{"compound": "dehydrated amorphous SiO2 surface exposing strained silicon atoms and bearing 1.4 free OH groups per square nanometer", "system": "C atom (bonded to 2 H and 2 C; one of 2 alike) of intact adsorbed butanal, coverage 0.69 per nm²", "method": "HSE06 ΔSCF on r2SCAN+rVV10 geometries", "remark": "not checked against measurements; one small patch, and a learned potential made the glass; the surface is metastable, as it has a lower form; at best metastable, as a reacted form is lower", "core-level C 1s binding-energy shift (relative to C bonded to 2 H and 2 C in gaseous butanal, a mean over 2 such atoms) [eV]": 0.96}
{"compound": "hydroxylated hexagonal La2O3(0001) surface at a coverage of 10.0 OH nm⁻²", "system": "surface O atom (bonded to H and 2 La; 0.1 Å above the adsorbate-free surface's top heavy atom) beside the adsorbed product of the step O-Zr(NEtMe)3* + H2O → O-Zr(NEtMe)2(OH)* + HNEtMe (earlier: Zr(NEtMe)4 binds at O-H and loses NEtMe as HNEtMe), coverage 0.83 per nm²", "method": "HSE06 ΔSCF on r2SCAN+rVV10 geometries", "remark": "its lab check passed, but had no case like this; one of several forms of this termination; the surface is metastable, as it has a lower form; the product may have lower forms; a little less sure, as it converged slowly", "core-level O 1s binding energy (from the vacuum level of the adsorbate-free surface, calibrated to one measured line) [eV]": 534.36}
{"compound": "α-AlF3(01-12) at its fivefold site", "system": "ligand transfer F* + HBr → Br* + HF, which hands Br to a top Al atom (originally bonded to 5 F), 1.92 nm² cell", "method": "ωB97M-V//r2SCAN+rVV10", "remark": "r2SCAN+rVV10 missed its lab check on barriers; no saddle was found; the ligand ends on another atom", "activation barrier (from the adsorbed state) [eV]": 1.18}
{"compound": "V_O near the SiO2/polar-face 4H-SiC interface (model 3)", "system": "3.2 Å into the amorphous SiO2 from interface 1, the Si face, (0001), of 4H-SiC against SiO2, at a site bonded to 2 Si", "method": "HSE06", "remark": "one site in one model; this method missed its lab check", "effective correlation energy U (charge +1) [eV]": -1.49, "effective correlation energy U (charge 0) [eV]": 6.42, "effective correlation energy U (charge -1) [eV]": -2.09}
{"compound": "cubic Y2O3", "space_group": "Ia-3, no. 206", "system": "Fe_Y, on the 8a site with 6 O neighbours at a mean 2.28 Å", "method": "r2SCAN with HSE06 band edges", "remark": "less sure for a partly filled d or f shell; the carriers may be the host's own; a charge may not be stable; the host's gap may be too narrow; this method missed its lab check", "transition level above valence band (-1/-2) [eV]": 5.29, "transition level below conduction band (-1/-2) [eV]": 0.37}
{"compound": "gaseous La(SiMe3)Cl", "system": "name: chloro(trimethylsilyl)lanthanum", "method": "ωB97M-V//ωB97X-D3(BJ)", "remark": "not checked against measurements", "adiabatic electron affinity [eV]": 1.18}
{"compound": "hydroxylated α-Al2O3(0001) surface bearing 15.3 bridging OH per nm²", "system": "reaction O-H* + WCl6 → O-WCl5* + HCl (first ligand exchange), 1.37 nm² cell", "method": "HSE06-D3(BJ)//r2SCAN+rVV10", "remark": "r2SCAN+rVV10 missed its lab check on barriers; a higher saddle may lie on the way; other bonds change too; the saddle covers only a later part of the step; the saddle covers only part of the step", "reverse barrier (from the adsorbed products) [eV]": 0.60}
{"compound": "CH2OH* → CHOH* + H* on the Al-terminated Ni2Al3(10-11) surface", "method": "harmonic transition-state theory on r2SCAN+rVV10//rev-vdW-DF2", "remark": "the same calculation in rev-vdW-DF2 missed its lab check on barriers", "log10 of the forward rate constant in s⁻¹ (200 °C)": -4.3, "log10 of the forward rate constant in s⁻¹ (300 °C)": -1.2, "log10 of the forward rate constant in s⁻¹ (400 °C)": 1.0, "log10 of the backward rate constant in s⁻¹ (300 °C, per site at unit coverages)": 2.4}